DFT results

- Nb [Im-3m, cubic], unsupported Ø 1.54 nm nanowire with [110] axial orientation, made, temperature 300 K, axial current flow, 48 atoms in the 1D unit cell: PBEsol on rescaled r2SCAN geometries (remark: not checked against measurements; functionals differ widely on its moments; its moments gain little, and may vanish with more k-points) ballistic conductance G with a rigid -0.2 eV shift of the Fermi level 14.5 G₀, ballistic conductance G with a rigid -0.1 eV shift of the Fermi level 14.2 G₀, ballistic conductance G with a rigid +0.1 eV shift of the Fermi level 14.6 G₀, ballistic conductance G with a rigid +0.2 eV shift of the Fermi level 13.8 G₀
- C49-TiSi<sub>2</sub>(021), Si-terminated, with one Si at 5.1 Å depth replaced by Ni, lattice parameters a < c < b: r2SCAN+rVV10 on rescaled rev-vdW-DF2 geometries (remark: the same calculation in rev-vdW-DF2 missed its lab check on pure metals; the real surface would probably be partly covered by its own adatoms) energy of substituting an atom from ferromagnetic solid nickel for silicon, with the removed atom going to solid silicon 0.22 eV